[PET-OMat-S (machine-learned potential)] CN2Nb2Zr in P3m1, trigonal: second-order elastic constant C44 = 173.0 GPa, polycrystalline Poisson's ratio ν (Hill average) = 0.281, speed of sound (longitudinal, polycrystalline) = 7.616 km s⁻¹, polycrystalline shear wave velocity = 4.204 km s⁻¹, elastic-constant Debye temperature TD = 616.3 K
[PET-OMAD-S (machine-learned potential)] AuGaO2 in P63/mmc: second-order elastic constant C44 = 34.00 GPa, polycrystalline Poisson's ratio ν (Hill average) = 0.337, speed of sound (longitudinal, polycrystalline) = 4.890 km s⁻¹, polycrystalline shear wave velocity = 2.428 km s⁻¹, elastic-constant Debye temperature TD = 354.8 K
[PET-MAD-S 1.6 (machine-learned potential)] NbW3 in P4/mmm, tetragonal: second-order elastic constant C44 = 101.3 GPa, polycrystalline Poisson's ratio ν (Hill average) = 0.281, speed of sound (longitudinal, polycrystalline) = 4.555 km s⁻¹, polycrystalline shear wave velocity = 2.512 km s⁻¹, elastic-constant Debye temperature TD = 327.8 K
[GGA-PBEsol] zinc-blende SZn in F-43m, cubic: second-order elastic constant C44 = 48.40 GPa, polycrystalline Poisson's ratio ν (Hill average) = 0.311, speed of sound (longitudinal, polycrystalline) = 5.463 km s⁻¹, polycrystalline shear wave velocity = 2.860 km s⁻¹, elastic-constant Debye temperature TD = 356.0 K; vs measured: C44 = 44.6 GPa (sphalerite, single crystal, 298 K), Poisson's ratio = 0.28 (Cleartran grade), longitudinal speed of sound = 5.36 km/s (sphalerite), transverse speed of sound = 2.56 km/s (sphalerite, mean value for mineral), Debye temperature = 310 K (sphalerite)
[PET-OMAD-S (machine-learned potential)] Pd2Zr in I4/mmm, tetragonal: second-order elastic constant C44 = 54.07 GPa, polycrystalline Poisson's ratio ν (Hill average) = 0.375
[PET-OMat-S (machine-learned potential)] NScTi2 in P63/mmc, hexagonal: second-order elastic constant C44 = 28.73 GPa, polycrystalline Poisson's ratio ν (Hill average) = 0.299, speed of sound (longitudinal, polycrystalline) = 6.418 km s⁻¹, polycrystalline shear wave velocity = 3.434 km s⁻¹, elastic-constant Debye temperature TD = 460.4 K
[SevenNet-0 (machine-learned potential)] BiHgMg in P4/nmm, tetragonal: second-order elastic constant C44 = 3.56 GPa, polycrystalline Poisson's ratio ν (Hill average) = 0.432, speed of sound (longitudinal, polycrystalline) = 2.227 km s⁻¹, polycrystalline shear wave velocity = 0.771 km s⁻¹, elastic-constant Debye temperature TD = 87.42 K
[PET-OMAD-S (machine-learned potential)] GaN4Y3 in P-4m2, tetragonal: second-order elastic constant C44 = 45.83 GPa, polycrystalline Poisson's ratio ν (Hill average) = 0.385, speed of sound (longitudinal, polycrystalline) = 5.616 km s⁻¹, polycrystalline shear wave velocity = 2.428 km s⁻¹, elastic-constant Debye temperature TD = 324.1 K
[PET-OMAD-S (machine-learned potential)] BNbV in P3m1, trigonal (remark: doubtful: the cell is unstable against strain in DFT): second-order elastic constant C44 = 67.93 GPa, polycrystalline Poisson's ratio ν (Hill average) = 0.310, speed of sound (longitudinal, polycrystalline) = 6.435 km s⁻¹, polycrystalline shear wave velocity = 3.376 km s⁻¹, elastic-constant Debye temperature TD = 480.1 K
[GGA-PBEsol] Pb in Fm-3m, cubic, pressure: 4 GPa: second-order elastic constant C44 = 26.57 GPa, polycrystalline Poisson's ratio ν (Hill average) = 0.390, speed of sound (longitudinal, polycrystalline) = 2.652 km s⁻¹, polycrystalline shear wave velocity = 1.127 km s⁻¹, elastic-constant Debye temperature TD = 124.9 K; vs measured: Pb (Fm-3m) at ambient pressure: C44 = 14.4 GPa (single crystal, 293 K, ultrasonic), Poisson's ratio = 0.44 (cast), longitudinal speed of sound = 2160 m/s, or 2.16 km/s (298 K, annealed), transverse speed of sound = 0.7 km/s (isotropic), Debye temperature = 88 K (approximate value)
[GGA-PBEsol] Li2RhIn in F-43m: second-order elastic constant C44 = 49.90 GPa, polycrystalline Poisson's ratio ν (Hill average) = 0.345, speed of sound (longitudinal, polycrystalline) = 4.268 km s⁻¹, polycrystalline shear wave velocity = 2.075 km s⁻¹, elastic-constant Debye temperature TD = 280.8 K
[GGA-PBEsol] LiNi2Si in Fm-3m, cubic: second-order elastic constant C44 = 126.1 GPa, polycrystalline Poisson's ratio ν (Hill average) = 0.318
[PET-OMAD-S (machine-learned potential)] TiSiC2 in P-4m2: second-order elastic constant C44 = 42.90 GPa, polycrystalline Poisson's ratio ν (Hill average) = 0.357, speed of sound (longitudinal, polycrystalline) = 8.571 km s⁻¹, polycrystalline shear wave velocity = 4.044 km s⁻¹, elastic-constant Debye temperature TD = 597.6 K
[LAK] Ag2SnY in Fm-3m, cubic: second-order elastic constant C44 = 31.36 GPa, polycrystalline Poisson's ratio ν (Hill average) = 0.415
[PET-OMAD-S (machine-learned potential)] AlBGaP3 in P3m1, trigonal: second-order elastic constant C44 = 48.51 GPa, polycrystalline Poisson's ratio ν (Hill average) = 0.265, empirical Vickers hardness estimate = 8.168 GPa, speed of sound (longitudinal, polycrystalline) = 7.254 km s⁻¹, polycrystalline shear wave velocity = 4.100 km s⁻¹, elastic-constant Debye temperature TD = 525.5 K
[Stillinger-Weber (force field)] Hg3STe2 in I-4m2, tetragonal: second-order elastic constant C44 = 20.20 GPa, polycrystalline Poisson's ratio ν (Hill average) = 0.351, speed of sound (longitudinal, polycrystalline) = 2.958 km s⁻¹, polycrystalline shear wave velocity = 1.418 km s⁻¹, elastic-constant Debye temperature TD = 151.8 K